First-principles data

orthorhombic ZrGeSSe₃ (Cmc2₁), tantalum substituting for zirconium, 1 of 6 replaced; HSE06+D3(BJ) (remark: doubtful: a hybrid seldom loses a moment, so this one has probably kept a false state from its start); theoretical largest spacing between adjacent energy levels near the Fermi level 0.873 eV; theoretical HOMO-LUMO energy gap ΔEHL 0.000 eV; net μ_spin per cell 0.000 μB; maximum local spin moment 0.001 μB
monoclinic Sr₆IrRhC₆P₄N₂ (Pm); r2SCAN meta-GGA; mass density 3.997 g cm⁻³; mean NN distance 1.929 Å; unit-cell parameter a 9.262 Å; cell parameter along the b axis 5.664 Å; lattice constant c 9.305 Å; cell angle beta (conventional cell) 117.2 deg
monoclinic BeMg₂TeSeS (Cm); AM05 (remark: doubtful: it includes the strain energy of another functional's geometry); ΔHf -0.89 eV/atom
rhombohedral NaLaTi₂O₆ (sodium lanthanum titanate) (R3), neutral titanium-site vacancy (site 1 of 2), 40-atom cell, chemical potentials of the pure elements; HSE06 hybrid DFT (remark: doubtful: it includes the strain energy of another functional's geometry); defect formation energy 16.91 eV